Calculated properties

[GFN1-xTB (tight binding)] C3Ge2Si3 (Pm, #6), neutral Si-on-Ge antisite (site 2 of 2), simulation box of 32 atoms (remark: doubtful: it relaxed to a cell whose proportions differ from the given one's by over 8%): density of states N(E) averaged over approximately EF ± 0.4 eV = 0.065 states/eV per atom
[DFT-PBEsol] NbO6SnTa(010) surface (Cm, #8), 5.8 Å thick film: γ_surf = 0.6 J m⁻²
[DFT-HSE06] Al9Cu2Ir (P4/mmm, #123), neutral Al-on-Cu antisite, simulation box of 48 atoms: density of states N(E) averaged over approximately EF ± 0.4 eV = 0.288 states/eV per atom
[DD-r2SCANH] Ba5Bi2O2 (P4/mmm, #123): theoretical widest DOS gap near the Fermi level EF = 0.982 eV, theoretical energy separation between the highest filled and lowest empty states = 0.982 eV
[DFT-r2SCAN] CaNi4Si2 (I4/mcm, #140): lattice parameter along the a axis = 7.218 Å, lattice constant c = 7.166 Å, mass density = 5.890 g/cm3, average nearest-neighbor distance = 2.417 Å, min. internuclear distance = 2.327 Å
[rev-vdW-DF2] cubic Nb3Sn, substitutional Pd impurity at the Sn site, 1 of 8 replaced (remark: doubtful: it includes the strain energy of another functional's geometry): ΔE_sub = 0.0 eV
[DFT-HSE06] Nb3W3Mo (Cm), neutral W vacancy (site 1 of 3), 28-atom cell, from the pure elements (remark: doubtful: it includes the strain energy of another functional's geometry): energy of formation = 4.4 eV
[DFT-HSE06] GeHf3O8 (I-42m, #121), substitutional Ga impurity at the Ge site, 1 of 4 replaced: theoretical widest DOS gap near the Fermi level EF = 6.241 eV, theoretical energy separation between the highest filled and lowest empty states = 0.000 eV
[DFT-PBEsol] CGe9 (Cm, #8), neutral interstitial H atom, supercell of 30 atoms, under germanium-rich conditions: energy of formation = -0.8 eV
[DFT-r2SCAN] La2Sn2Sr (P4/mbm, #127), substitutional In impurity at the Sn site, 1 of 12 replaced: ΔE_sub = 0.8 eV
[SevenNet-0 (machine-learned potential)] HfO4Zn2 (Pbam, #55): Voigt–Reuss–Hill shear modulus = 57.74 GPa, VRH Young's modulus = 153.5 GPa, Poisson's ratio (Voigt–Reuss–Hill average) = 0.329, longitudinal sound velocity vl (polycrystalline) = 5.561 km s⁻¹, transverse elastic wave velocity in the polycrystal = 2.808 km s⁻¹, Debye temperature from elastic wave velocities = 408.4 K
[DFT-r2SCAN] GeK2Se3 (P-1, #2), substitutional Ag impurity at the K site (site 1 of 2), 1 of 12 replaced: theoretical widest DOS gap near the Fermi level EF = 1.788 eV, theoretical energy separation between the highest filled and lowest empty states = 1.788 eV
[DFT-HSE06] BaGeLi2O4 (I-42m, #121) (remark: doubtful): mh* (harmonic average over directions) = 1.160 m_0
[DFT-PBEsol] ordered Ga0.25Al0.75As0.25Sb0.75 (P3m1, #156): E_f = -0.1 eV per atom
[SevenNet-0 (machine-learned potential)] Ba2NbSnO6 (Fm-3m) (remark: doubtful: the cell and its end members may not have kept one structure): mixing enthalpy with respect to Pm-3m BaSnO3 and Pm-3m BaNbO3 = 14.47 meV per atom
[DFT-PBEsol] Cr3Si (Pm-3n, #223), substitutional In impurity at the Si site, 1 of 8 replaced: ΔE_sub = 3.5 eV